Calculated properties

compound, space group, functional, ΔE (ZrBeSi-type phase − this phase) [meV per atom]
ZrNH, "F-43m, No. 216", DFT (r2SCAN), 60
NaCaSb, "F-43m, No. 216", DFT (r2SCAN), 11
ZrIrBi, F-43m, DFT (r2SCAN), 510
ZrAuIn, "F-43m, No. 216", DFT (r2SCAN), 111
half-Heusler NbRuSb, F-43m, DFT (r2SCAN), 363